Simulation summary

crystal; symmetry; case; measured; functional; remark; result
n = 2 Ruddlesden–Popper Sr3Ti2O7; -; -; band gap 3.2 eV (layered perovskite); HSE06 on r2SCAN+rVV10 geometries; -; theoretical bandgap 3.47 eV
bare Cu(111); -; ordered monolayer of the phosphonic acid C8H19O3P (R-PO(OH)2 → RPO3* + H2, R = octyl); -; optB88-vdW on rev-vdW-DF2 geometries; "this kind of calculation missed its lab check; at one density or more, includes a rearrangement of the surface"; packing density with the lowest energy per molecule among 3.64, 4.55 and 5.21 4.55 molecules/nm²
gaseous triethylarsine (AsEt3); -; As atom (bonded to 3 C), isolated molecule; -; r2SCAN ΔSCF on r2SCAN+rVV10 geometries; its lab check passed, but lacked some of these elements; "As 3d5/2 core-level shift with respect to As bound to 3 H atoms in gaseous AsH3 -1.72 eV; As 3d5/2 CLS in the initial-state approximation, relative to As bonded to 3 H in an isolated AsH3 molecule -0.75 eV; final-state component ΔE_final of the As 3d5/2 shift from As bonded to 3 H in AsH3 gas -0.97 eV"
Ba3CrN3; P6_3/m, No. 176; r2SCAN structure; -; LAK + Boltzmann transport with a constant mean free path; "the same calculation in r2SCAN missed its lab check; the structure isn't fully relaxed; so anisotropic that a polycrystal's value can lie far from the mean; numerically unsure, as it hardly conducts in one direction"; 295 K Hall concentration (unsigned, from the mean Hall coefficient) 0.0355 ×10²² cm⁻³